| crystal | system | functional | remark | ⁶⁹Ga nuclear quadrupole coupling eQV_zz/h [MHz] | site spin magnetisation (Voronoi-cell integration) [electrons] |
|---|---|---|---|---|---|
| hexagonal gallium nitride | H-vacancy pair (Hᵢ–V_Ga), charge +1, spin 3/2, about Cs symmetry, nucleus: Ga with 4 N at 1.93 to 1.94 Å, 1.94 Å from the atom with the most spin, mean of 2 alike, the lower in isotropic coupling's size of 2 such | PBEsol on HSE06 geometries | a state with opposed spins is lower; the ground state is unsure | 8.60 | 0.000 |